Calculated properties

formula & symmetry & system & method & unpaired electrons (charge +1) & unpaired electrons (charge 0) & unpaired electrons (charge -1) \\
\hline
orthorhombic BiSbSe$_3$ & Pnma & point defect Se$_{Sb}$ & r²SCAN+rVV10 with HSE06 band edges & 0.00 & 1 & 0.00 \\